We ran HSE06 on Ge_La–Ge_La in hexagonal lanthanum oxide (P-3m1, #164) (in its lowest form at each charge) (remark: the pair may not be bound; not checked against measurements) and found that its ε(2+/0) − Ev is 2.93 eV, its shift per unit pressure of the (+2/0) defect level measured from the valence band edge, ET − EV is -8 meV/GPa and its linear pressure coefficient of E_CBM − ε(+2/0) is 13 meV/GPa.
When a shorted capacitor of polar (Pca21) HfO2 (001) between W(110) electrodes (8 cation planes thick, bcc W strained to fit the film, abrupt single-domain model, polarization counted from cubic fluorite, with 1 O added for each outermost cation at its top interface, polarized away from the top interface) is calculated with PBEsol with a finer k-mesh on r2SCAN+rVV10 geometries (remark: the same calculation in HSE06 missed its lab check), the electron barrier Φe at the interface with negative bound polarization charge is 1.79 eV, the electron barrier height for polarization directed toward the interface is 2.04 eV, the Φp (P pointing away from the interface) is 2.59 eV and the hole injection barrier at the electrode to which the polarization points is 2.35 eV.